DFT results

[B2GP-PLYP-D3(BJ)//ωB97X-D3(BJ)] gas-phase negative ion formation via e⁻ + GeH2(C2H4) → GeH(C2H4) + H⁻ (remark: not checked against measurements): thermodynamic threshold (T = 0 K) = 2.31 eV
[ωB97M-V//ωB97X-D3(BJ)] gas-phase dissociative attachment (e + TaO(NH2)2 → NH2 + TaO(NH2)⁻) (remark: not checked against measurements): thermodynamic threshold (T = 0 K) = 3.61 eV
[PBE0-D3(BJ)//ωB97X-D3(BJ)] gas-phase dissociative electron attachment e⁻ + SnMeF → SnF + CH3⁻ (remark: not checked against measurements): thermodynamic threshold (T = 0 K) = 2.44 eV
[PBE0-D3(BJ)//ωB97X-D3(BJ)] dissociative electron ionisation of an isolated SnHCl3 molecule into SnCl3⁺, atomic hydrogen and 2 outgoing electrons (remark: not checked against measurements): thermodynamic threshold (T = 0 K) = 11.49 eV
[CCSD(T)//ωB97X-D3(BJ)] process BH(NH2)2(g) + e⁻ → B(NH2)2(g) + H⁺(g) + 2e⁻ (remark: not checked against measurements): thermodynamic threshold (T = 0 K) = 18.17 eV
[CCSD(T)//ωB97X-D3(BJ)] S⁺ + Lu + 2e⁻ channel in the electron ionization of gas-phase LuS (remark: not checked against measurements; includes a large, rough spin-orbit shift; an atom's spin-orbit lowering may be too small): thermodynamic threshold (T = 0 K) = 15.29 eV
[PBE0-D3(BJ)//ωB97X-D3(BJ)] gas-phase ion-pair formation e⁻ + Sc(vinyl)Cl2 → ScCl2⁺ + C2H3⁻ + e⁻ (remark: not checked against measurements): thermodynamic threshold (T = 0 K) = 10.01 eV
[PBE0-D3(BJ)//ωB97X-D3(BJ)] gas-phase dissociative electron attachment e⁻ + StBu → tBu⁻ + S, parent molecule: tert-butanethiyl radical (remark: not checked against measurements): thermodynamic threshold (T = 0 K) = 3.13 eV
[ωB97M-V//ωB97X-D3(BJ)] the gas-phase dissociative electron attachment e⁻ + V(O)H2 → VH2 + O⁻ (remark: not checked against measurements; unsure, as CCSD(T) disagrees): thermodynamic threshold (T = 0 K) = 4.51 eV
[r2SCAN-D4//ωB97X-D3(BJ)] electron-induced heterolytic dissociation RuBr2(CO)2 → RuBr2(CO)⁻ + CO⁺ in the gas phase (remark: not checked against measurements): thermodynamic threshold (T = 0 K) = 12.66 eV
[r2SCAN-D4//ωB97X-D3(BJ)] gas-phase dissociative ionization e⁻ + GeMe3(SMe) → GeMe3 + SMe⁺ + 2 e⁻ (remark: not checked against measurements): thermodynamic threshold (T = 0 K) = 12.31 eV
[PBE0-D3(BJ)//ωB97X-D3(BJ)] the gas-phase dissociative electron attachment e⁻ + AsH → As⁻ + H (remark: not checked against measurements): thermodynamic threshold (T = 0 K) = 1.95 eV